{"formula": "CdIn2SiAs4", "sg": "I-42m", "xc": "HSE06+D3", "calculated band gap [eV]": 1.18}
{"formula": "Sr₃P₁₄", "sg": "#14", "xc": "HSE06", "calculated band gap [eV]": 2.54}
{"formula": "Hg₃BeSe₄", "sg": "#121", "xc": "HSE06", "calculated band gap [eV]": 0.76}
{"formula": "MgAlBO₄", "sg": "#62", "xc": "HSE06", "calculated band gap [eV]": 8.26}
{"formula": "Nd₂RuAl₃", "sg": "#194", "xc": "r2SCAN+rVV10", "remark": "4f levels left out", "calculated band gap [eV]": 0.00}
{"formula": "Ti₅TaC₆", "sg": "#12", "xc": "r2SCAN", "calculated band gap [eV]": 0.00}
{"formula": "Cd₂Ge₃O₈", "sg": "#212", "xc": "G0W0 with spin-orbit coupling", "calculated band gap [eV]": 4.16}
{"formula": "SrLaTa₂O₃N₃", "sg": "#8", "xc": "HSE06", "calculated band gap [eV]": 2.25}